## (001)-oriented fluorinated monoclinic HfO2 with 7.6 bridging F per nm², then modified by 0.9 exchanges per nm² of O for 2 F, recoil ejection of HfF from the surface, kick along the outward normal to the group HfF as a whole, which has 3 Hf-O and 3 Hf-F bonds to the surface and whose Hf lies 1.70 Å below the highest atom, 1.06 nm² cell at 0 K
r²SCAN results
mean Bader charge of the O bonded to it (before the kick): -1.32 e